Calculated properties

Crystal, Symmetry, Case, Theory, Remark, Result
4H-silicon carbide, -, "Vac_Si-S_C associate, 4H polytype, charge 0, spin 1, on the hexagonal site of C and the hexagonal site of Si, about Cs symmetry, nucleus: C with 4 Si at 1.88 to 1.90 Å, 2.95 Å from the atom with the most spin, mean of 2 alike", r2SCAN on HSE06 geometries, -, Voronoi spin population of the atom 0.042 electrons
diamond-cubic germanium, Fd-3m, "H_i, at the measured lattice, charge 0, spin 1/2, about D3d symmetry, nucleus: Ge with 4 Ge at 2.45 Å, 9.24 Å from the atom with the most spin, mean of 6 alike", DD-PBE0 on HSE06 geometries, this charge is never the stable one; probably depends on the cell's size, Voronoi spin population of the atom 0.003 electrons
Si2N2O, Cmc21, "Sc on Si's site, charge +1, spin 1, about C1 symmetry, nucleus: Si with 1 O at 1.61 Å and 3 N at 1.70 to 1.73 Å, 3.36 Å from the atom with the most spin", PBEsol on HSE06 geometries, -, Voronoi spin population of the atom 0.000 electrons
monoclinic hafnia, P21/c, "Ta_Hf-Sc_Hf associate, charge -1, spin 1/2, about C1 symmetry, nucleus: Hf with 7 O at 2.01 to 2.27 Å, 4.01 Å from the atom with the most spin", PBEsol on HSE06 geometries, -, Voronoi spin population of the atom 0.005 electrons
m-zirconium dioxide, -, "Mn_Zr, charge -1, spin 2, about C1 symmetry, nucleus: Zr with 7 O at 2.05 to 2.28 Å, 3.13 Å from the atom with the most spin", r2SCAN on HSE06 geometries, -, Voronoi spin population of the atom 0.005 electrons
c-silicon, -, "Cr_i-Zn_Si associate, charge -1, spin 5/2, about C3v symmetry, nucleus: Si with 4 Si at 2.32 to 2.36 Å, 4.83 Å from the atom with the most spin, mean of 3 alike", r2SCAN on HSE06 geometries, -, Voronoi spin population of the atom 0.023 electrons
tetragonal rutile tin dioxide, -, "Vac_Sn-Ta_Sn associate, charge -2, spin 1/2, about C1 symmetry, nucleus: Ta with 6 O at 1.82 to 2.15 Å, part of the defect, 5.03 Å from the atom with the most spin", DD-PBE0 on HSE06 geometries, -, Voronoi spin population of the atom 0.000 electrons
diamond (carbon), -, "Vac_C-Ge_C associate, charge 0, spin 1, about D3d symmetry, nucleus: C with 4 C at 1.53 to 1.56 Å, 1.53 Å from the atom with the most spin, mean of 6 alike", r2SCAN on HSE06 geometries, -, Voronoi spin population of the atom -0.002 electrons
alpha-aluminum oxide, -, "Ni_Al, charge -2, spin 1/2, about C1 symmetry, nucleus: Al with 6 O at 1.81 to 2.07 Å, 2.76 Å from the atom with the most spin", DD-PBE0 on HSE06 geometries, -, Voronoi spin population of the atom -0.001 electrons
ZB gallium arsenide, -, "Zn_Ga-Si_As associate, charge -1, spin 1/2, about C3v symmetry, nucleus: Ga with 1 Si at 2.38 Å and 3 As at 2.46 to 2.49 Å, 2.38 Å from the atom with the most spin, mean of 3 alike", r2SCAN on HSE06 geometries, -, Voronoi spin population of the atom 0.012 electrons
ordered Hf0.5Zr0.5O2, Pc, "Vac_O-La_Hf associate, polar orthorhombic phase, Hf and Zr in alternate (001) planes, charge -2, spin 1/2, on the O site with 2 Hf and 1 Zr at a mean 2.11 Å, about C1 symmetry, nucleus: Zr with 7 O at 2.00 to 2.29 Å, with the most spin", r2SCAN on HSE06 geometries, -, Voronoi spin population of the atom 0.227 electrons
cubic yttria, -, "Zr_Y-Ge_Y associate, charge +1, spin 1/2, on the Y site with 6 O at a mean 2.28 Å and the Y site with 6 O at a mean 2.28 Å, about C1 symmetry, nucleus: O with 1 Zr at 2.00 Å and 2 Y at 2.21 to 2.30 Å, 3.04 Å from the atom with the most spin", r2SCAN on HSE06 geometries, this charge is never the stable one, Voronoi spin population of the atom 0.053 electrons
hafnium silicate, I41/amd, "Ti_Hf-P_Si associate, charge -3, spin 1, about C1 symmetry, nucleus: Si with 4 O at 1.65 to 1.74 Å and 1 P at 2.33 Å, 3.53 Å from the atom with the most spin", r2SCAN on HSE06 geometries, -, Voronoi spin population of the atom 0.006 electrons
rutile (titanium dioxide), -, "Vac_O-Mg_Ti associate, charge -1, spin 1/2, about C1 symmetry, nucleus: Ti with 6 O at 1.92 to 2.00 Å, 3.58 Å from the atom with the most spin, mean of 2 alike", DD-PBE0 on HSE06 geometries, -, Voronoi spin population of the atom 0.021 electrons
A-type lanthana, -, "N_O-Ge_La associate, charge +3, spin 1/2, on the O site with 4 La at a mean 2.39 Å, about C1 symmetry, nucleus: La with 6 O at 2.29 to 2.76 Å and 1 N at 2.71 Å, 2.71 Å from the atom with the most spin", DFT-HSE06, -, Voronoi spin population of the atom 0.003 electrons; Np↑ − Np↓ in the atom's PAW sphere 0.001 electrons; f-projected spin magnetization within the atom's PAW sphere 0.001 electrons
MgO, Fm-3m, "Fe on Mg's site, charge +1, spin 5/2, about Oh symmetry, nucleus: Fe with 6 O at 2.05 Å, part of the defect and with the most spin", r2SCAN on HSE06 geometries, -, Voronoi spin population of the atom 4.160 electrons
quartz (silica), P3221, "Na_i-C_O associate, charge 0, spin 1/2, about C1 symmetry, nucleus: Si with 3 O at 1.61 to 1.64 Å and 1 C at 1.82 Å, 1.82 Å from the atom with the most spin", DFT-HSE06, -, Voronoi spin population of the atom 0.017 electrons; site-projected net spin of s character (PAW sphere) -0.005 electrons; Np↑ − Np↓ in the atom's PAW sphere -0.004 electrons; Nd↑ − Nd↓ in the atom's PAW sphere 0.007 electrons
ZrSiO4, I41/amd, "Y on Zr's site next to a vacancy of O, charge 0, spin 1/2, about Cs symmetry, nucleus: Y with 7 O at 2.17 to 2.37 Å, part of the defect, 3.7 Å from the atom with the most spin", r2SCAN on HSE06 geometries, this charge is never the stable one, Voronoi spin population of the atom 0.061 electrons
wurtzite zinc oxide, -, "Rh_Zn, charge 0, spin 3/2, about C3v symmetry, nucleus: Rh with 4 O at 2.11 to 2.14 Å, part of the defect and with the most spin", DD-PBE0 on HSE06 geometries, -, Voronoi spin population of the atom 2.339 electrons
beta-Si3N4, P63/m, "Nb on Si's site, charge 0, spin 1/2, about Cs symmetry, nucleus: Nb with 5 N at 1.94 to 2.76 Å, part of the defect and with the most spin", DD-PBE0 on HSE06 geometries, -, Voronoi spin population of the atom 0.716 electrons
2H-aluminum nitride, -, "Zn_Al-Hf_Al associate, charge -1, spin 1/2, about Cs symmetry, nucleus: Hf with 5 N at 2.04 to 2.90 Å, part of the defect and with the most spin", PBEsol on HSE06 geometries, -, Voronoi spin population of the atom 0.263 electrons